Calculated properties

crystal & space group & system & theory & remark & result \\
\hline
bare W(110) surface & - & band of the W-O stretch of O bonded to Mo and W (mixed with the Mo-O stretch of O bonded to Mo and W; one mode per cell) at the reacting site after the step MoO2Cl2 → MoO2Cl* + Cl*, 1.1 nm² per periodic cell & r²SCAN+rVV10 & not checked against measurements; the product may have lower forms & infrared intensity I$_{⊥}$ (per cell, field perpendicular to the surface plane) 11 km/mol \\
Ir interstitial in hydrogenated amorphous silicon carbonitride (a-SiCN:H, 39 at.% H) & - & charge: +1, configurational average over supercells & r²SCAN+rVV10 on r²SCAN geometries & not checked against measurements; the glass is a bond-switching model; a lower path may be missing & E$_{m}$ for migration 10 Å away from the lowest-energy site 3.61 eV \\
niobium phosphide & I4$_{1}$md & suspended (112)-oriented film, 1.09 nm in thickness,, 10 atomic planes, asymmetric terminations, Nb-terminated upper surface with an ordered array of 3.4 O adatoms per nm², 300 K, current parallel to [1$\bar{1}$0] & r²SCAN & not checked against measurements & width-normalised ballistic conductance for a chemical potential shift of -0.2 eV 1.54 G₀/nm; width-normalised ballistic conductance for a chemical potential shift of -0.1 eV 1.53 G₀/nm; width-normalised ballistic conductance for a chemical potential shift of +0.1 eV 2.10 G₀/nm; width-normalised ballistic conductance for a chemical potential shift of +0.2 eV 2.98 G₀/nm \\
ordered Hf$_{0.5}$Zr$_{0.5}$O$_{2}$ & P$\bar{1}$ & Pd dopant on a Hf site, chemically ordered alloy & G0W0@r²SCAN + r²SCAN relaxation energies & less sure for a partly filled d or f shell; the host's gap may be too narrow; not converged with the cell's size; not checked against measurements & transition level ε(2-/3-) measured from the VBM 4.37 eV; transition level ε(3-/4-) measured from the VBM 5.00 eV \\
SiH$_{3}$N(CH$_{3}$)$_{2}$* dissociation into SiH$_{2}$N(CH$_{3}$)$_{2}$* and H* on Si-terminated TaSi$_{2}$(10$\bar{1}$2) with 15.7 preadsorbed F atoms per nm² & - & slab cell with a surface area of 1.53 nm² & r²SCAN+rVV10//rev-vdW-DF2 & the same calculation in rev-vdW-DF2 missed its lab check on clean surfaces' barriers; the layer has a lower arrangement that the search missed; the barrier may be too high, as the path starts above the reactants' lowest state; the surface itself rearranges; counts from the reactant's rearranged layer; the top may be too high, as its layer is in a higher form than the reactant's; the search may have missed a lower arrangement of the layer; may include a further rebuilding of the surface; it binds differently on the clean surface & E$_{TS}$(covered) − E$_{TS}$(clean), both relative to the gas phase 1.79 eV \\
α-cristobalite SiO$_{2}$(101) slab with 4.9 single Si–OH groups per square nanometer of surface & - & reaction Zn-O-H* + GaMe3 → Zn-O-GaMe2* + CH4 (next cycle's ligand exchange; following O-H* + ZnMe2 → O-ZnMe* + CH4 and then O-ZnMe* + H2O → O-Zn(OH)* + CH4; the grafted Zn is bonded to one O and one OH of the surface), A$_{cell}$ = 1.63 nm² & transition-state theory on rev-vdW-DF2//r²SCAN+rVV10 & r2SCAN+rVV10 missed its lab check on barriers; a higher saddle may lie on the way; a lower path may exist & log_10 r for barrier crossing from the gas phase (r in s⁻¹ per unoccupied site, p = 1 Torr, T = 100 °C) -0.5; log_10 r for barrier crossing from the gas phase (r in s⁻¹ per unoccupied site, p = 1 Torr, T = 200 °C) -0.3; log_10 r for barrier crossing from the gas phase (r in s⁻¹ per unoccupied site, p = 1 Torr, T = 300 °C) -0.2; log_10 r for barrier crossing from the gas phase (r in s⁻¹ per unoccupied site, p = 1 Torr, T = 400 °C) -0.1; lg(k/s⁻¹) for passage over the barrier from the adsorbed state at 100 °C 1.0; lg(k/s⁻¹) for passage over the barrier from the adsorbed state at 200 °C 3.4 \\
clean monoclinic HfO$_{2}$($\bar{1}$11) surface & - & N atom (in C6H18N3Sn; bonded to 2 C and Sn, and to Hf of the surface; one of 2 alike) of the adsorbed product of the step Sn(NMe2)4 → Sn(NMe2)3* + NMe2*, areal coverage of 0.76 per square nanometer & r²SCAN ΔSCF on r²SCAN+rVV10 geometries & its lab check passed, but had no case like this; the product may have lower forms & N 1s BE (vs. E$_{vac}$ of the adsorbate-free surface, one-point calibration to experiment) 404.02 eV \\
zinc-blende-type ZnO alloyed with Li and Sc at cation fractions of 16.7% and 16.7%, respectively & - & relaxed lattice parameters and positions (zero stress), one Zn$_{32}$Li$_{8}$Sc$_{8}$O$_{48}$ SQS, no configurational averaging & r²SCAN+rVV10 & - & Bader charge of Zn (average) 1.27 e; Bader charge of Sc (average) 2.01 e; Bader charge of Li (average) 0.89 e; Bader charge of O (average) -1.33 e \\
homogeneous gas-phase protolytic reaction between WO(NH$_{2}$)$_{3}$F and NH$_{3}$ producing WO(NH$_{2}$)$_{4}$ and HF & - & - & ωB97X-D3(BJ) & - & entropy of reaction at 298 K and 1 bar -2.1 J/(mol K); zero-point energy difference (products minus reactants) -4.7 kJ/mol \\
AlAs (F-43m) with Mg on 3.12% of the Al sites (6.8×10²⁰ cm⁻³) & - & periodic array of neutral dopants, at the undoped r2SCAN lattice, site symmetry -43m & r²SCAN & not checked against measurements & avg. NN bond length at the Mg atom 2.555 Å; distance of Mg from the ideal lattice position 0.00 Å; average distance from the original host atom to its nearest neighbors before substitution 2.459 Å \\
amorphous Ga-Zn-O with Ga:Zn = 1:1 & - & O atom (bonded to 2 Ga and 2 Zn; to 3 Ga and 1 Zn without the defect; 1.51 Å from the defect) at an O vacancy holding one H (charge +1; as H on metal; the missing O was bonded to 1 Ga and 3 Zn; nearest metals Zn at 2.0 Å, Zn at 2.0 Å, Ga at 2.1 Å, Zn at 2.1 Å and Ga at 3.2 Å) & LAK on r²SCAN geometries & such values missed their lab check; a learned potential made the glass & ¹⁷O NMR quadrupolar coupling parameter C_Q -3.73 MHz \\
bixbyite indium oxide & Ia$\bar{3}$ & Te dopant on an O site, total magnetization (μB): 0 for q = +6, 1 for q = +5, metastable minimum for q = +6 & HISS & it has rearranged away from the named sites; a lower state was found; one charge is never the lowest (negative U); an unsure charge correction; the host also self-traps holes; such values missed their lab check & vertical emission energy for recombination of a valence band hole with the defect in charge state +5 0.11 eV \\